Simulation summary

At the HSE06 hybrid DFT level, a film with its surfaces parallel to the (111) planes of Pt (platinum) (roughly 9 Å in thickness, outermost Pt sites occupied by Co) (remark: doubtful: the cells may be in different spin or electronic states, so their differences needn't come from the stated change) shows a density of electronic states g(E) within roughly 0.2 eV on either side of the Fermi level of 0.412 states/eV per atom, a spin polarisation near the Fermi level of -31.85 % and a max. atomic spin moment m_s of 2.336 Bohr magnetons.